First-principles data

With DD-PBE0, we obtain for interstitial O in amorphous In-Ga-Zn oxide (In:Ga:Zn = 1:3:6) (at a site where it rests at charge 0 as a peroxide ion, with O bonded to Zn at 1.96 Å, Zn at 1.98 Å, and O bonded to Zn at 2.01 Å, Zn at 2.07 Å) (remark: a learned potential made the glass; not checked against measurements, and a related check on crystals missed; a single hole may be bound too weakly; one site in one model) a transition level below conduction band (-1/-2) of 1.89 eV and a transition level above valence band (-1/-2) of 1.91 eV.
Calculations on the gas-phase reaction W(NEtMe)6 → W(NEtMe)5 + NEtMe with r2SCAN-D4//PBE0-D3(BJ) (remark: not checked against measurements) yield a bond dissociation enthalpy at 298 K of 211.2 kJ/mol.
Calculations on CN-precovered Mo(110) (4.5 CN per nm²) with adsorbed Mo(C₆H₆) (1.12 nm² surface supercell) with r2SCAN+rVV10//rev-vdW-DF2 (remark: the same calculation in rev-vdW-DF2 missed its lab check on clean surfaces; the layer rearranges into a higher form than its reference, and a lower one may exist; it binds differently on the clean surface) yield a change in adsorption energy from the clean surface (positive if weaker) of -0.28 eV.
Calculations on a Cl atom (in Cl3Si; bonded to Si, and to Hf of the surface; one of 2 alike) of reacted SiCl4 (split into Cl3Si (on Hf and O) and Cl (on Hf)) on OH-terminated m-HfO₂(1̄11) (terminal OH: 2.3 nm⁻², bridging OH: 2.3 nm⁻²) (adsorbed at an areal density of 0.76/nm²) with HSE06 ΔSCF on r2SCAN+rVV10 geometries (remark: its lab check passed, but had no case like this; other products may be lower) yield a core-level Cl 2p3/2 binding energy (from the vacuum level of the adsorbate-free surface, calibrated to one measured line) of 204.79 eV.